First-principles data

## 2-atom tin nucleus on the clean GaAs(110) surface, lowest-energy 2D structure, lying flat
r²SCAN+rVV10 results
shortest Sn-Sn distance in the cluster: 2.87 Å
distance to the nearest surface As atom: 2.77 Å
net atomic charge summed over the cluster, Bader method: 0.38 e
Σm_Hirshfeld over the cluster atoms (spin only): 0.0 μB
adhesion energy of the cluster to the support, without cluster relaxation energy (positive = attractive): 3.22 eV

## 4-atom tin nucleus on the clean ZrN(100) surface, lowest-energy 3D or upright configuration
r²SCAN+rVV10 results
shortest Sn-Sn distance in the cluster: 2.81 Å
distance to the nearest surface N atom: 2.33 Å
net atomic charge summed over the cluster, Bader method: -1.00 e
Σm_Hirshfeld over the cluster atoms (spin only): 0.0 μB
adhesion energy of the cluster to the support, without cluster relaxation energy (positive = attractive): 7.31 eV